- SnTi2O5 (space group P-3, #147): r2SCAN+rVV10 magnetic moment 0.00 Bohr magnetons per atom
- W2MnB4 (space group Immm): GGA-PBEsol magnetic moment 0.25 Bohr magnetons per atom
- LiCuIn2Te4 (space group Pc): r2SCAN+rVV10 magnetic moment 0.00 Bohr magnetons per atom
- MnYC2 (space group Pnma, #62): r²SCAN magnetic moment 0.00 Bohr magnetons per atom
- Bi2Pd2O2Te (space group I4mm): r2SCAN+rVV10 magnetic moment 0.00 Bohr magnetons per atom
- Ga2Fe2Te5 (space group R-3m, #166): r²SCAN magnetic moment 0.00 Bohr magnetons per atom
- Bi2S5 (space group P-1, #2): r2SCAN+rVV10 magnetic moment 0.00 Bohr magnetons per atom
- TcAs4 (space group P-1): HSE06 magnetic moment 0.00 Bohr magnetons per atom
- Co3ScBa (space group P3m1, #156): r²SCAN (remark: the magnetic order is undecided) magnetic moment 0.81 Bohr magnetons per atom
- Pd6C (space group C2/m, #12): r²SCAN magnetic moment 0.00 Bohr magnetons per atom
- vanadium monotelluride (space group R-3m, #166): r2SCAN+rVV10 magnetic moment 0.00 Bohr magnetons per atom
- ZrAu4O4 (space group R-3m, #166): r²SCAN magnetic moment 0.00 Bohr magnetons per atom
- Tc7SiO24 (space group Pm-3m, #221): r²SCAN magnetic moment 0.00 Bohr magnetons per atom
- Ta2CuB2 (space group Cmmm): r²SCAN magnetic moment 0.00 Bohr magnetons per atom
- MoCu3La4O12 (space group P6_3/mmc, #194): r2SCAN+U (remark: the magnetic order is undecided) magnetic moment 0.00 Bohr magnetons per atom
- copper(I) borate (space group C2/m, #12): r2SCAN+rVV10 magnetic moment 0.00 Bohr magnetons per atom
- SmK3Sb2 (space group Ibam, #72): r2SCAN+rVV10 (remark: 4f moments left out) magnetic moment 0.00 Bohr magnetons per atom
- W7Ti (space group P4/mmm, #123): r²SCAN magnetic moment 0.00 Bohr magnetons per atom
- FeMn3Ge3 (space group Cm, #8): r²SCAN magnetic moment 0.00 Bohr magnetons per atom
- RuFe3CaSrSi4 (space group P4/nmm, #129): r²SCAN (remark: the magnetic order is undecided) magnetic moment 0.00 Bohr magnetons per atom
- TiTa3S6 (space group P6322): r2SCAN+rVV10 (remark: the magnetic order is undecided) magnetic moment 0.10 Bohr magnetons per atom
- Mo3AlN5 (space group Pmn2_1, #31): r²SCAN magnetic moment 0.00 Bohr magnetons per atom
- Mn5Cr2Ti10C2 (space group I4/mmm, #139): r²SCAN (remark: the magnetic order is undecided) magnetic moment 0.00 Bohr magnetons per atom
- Mg2(CH2O2N)(BO3) (space group Ama2, #40): r2SCAN+rVV10 magnetic moment 0.00 Bohr magnetons per atom
- Sn3GeTe4 (space group Pm): r2SCAN+rVV10 magnetic moment 0.00 Bohr magnetons per atom
- CaAuSb (space group F-43m): r2SCAN+rVV10 magnetic moment 0.00 Bohr magnetons per atom
- MnFeF6 (space group P-3): r2SCAN+U magnetic moment 0.29 Bohr magnetons per atom
- Fe3Sc2Si3 (space group Im-3m, #229): r²SCAN magnetic moment 0.68 Bohr magnetons per atom
- ordered CdSn0.5Si0.5As2 (space group I-4, #82): r2SCAN+rVV10 magnetic moment 0.00 Bohr magnetons per atom
- BiAu7Cr (space group R3m, #160): r²SCAN (remark: the magnetic order is undecided) magnetic moment 0.50 Bohr magnetons per atom
- tetragonal CoSe (space group P4/nmm): r²SCAN magnetic moment 0.00 Bohr magnetons per atom
- Ir8Fe (space group I4/mmm, #139): r²SCAN magnetic moment 0.20 Bohr magnetons per atom